DFT results

With SCAN, we obtain for a sheet of GeSSe (+3% biaxial strain in its plane) (remark: doubtful) an electron affinity of 6.16 eV.
With PBE, we obtain for CSi₇ (R3) a volume of 16.0 Å³ per atom.
With optB86b-vdW, we obtain for HfO₂PbS (P4/mmm) a volume of 17.3 Å³ per atom.
With r²SCAN+SOC, we obtain for Ge₂SiSn (P4̄m2) a calculated band gap of 0.00 eV.
Calculations on BiGeSbTe₄ (I4̄m2) with PBEsol yield an energy of formation of -0.02 eV per atom.
Calculations on Cu₂S₄TiZn (Pmn2₁) with PBE0 yield a calculated smallest direct gap of 2.611 eV.
Calculations on CoCr₄MgO₈ (F4̄3m) with PBE+U yield a lattice constant a of 8.475 Å.
Calculations on AlInO₃ (R32) with revPBE+D3(BJ) yield a shear modulus (Hill average) of 87.77 GPa, a Young's modulus (Hill average) of 228.4 GPa, an elastic constant C11 of 342.7 GPa, an elastic constant C12 of 161.9 GPa and an elastic constant C13 of 111.7 GPa.
Calculations on SiGeO4 (I41md) with PBEsol yield a hole mass (harmonic mean over directions) of 1.248 m_e.
With PET-MAD-S 1.6 (machine-learned potential), we obtain for AsIn₄Sb₃ (P4̄m2) an energy of formation of -0.26 eV per atom.
With PET-OMat-S (machine-learned potential), we obtain for TaSiC2 (P-4m2) a volume of 12.4 Å³ per atom.
Calculations on CdGaOs₂Zn₄ (R3̄m) with PBE yield a lattice constant a of 4.382 Å, a lattice constant c of 21.56 Å, a density of 11.45 g/cm³ and a mean distance to the nearest neighbour of 2.649 Å.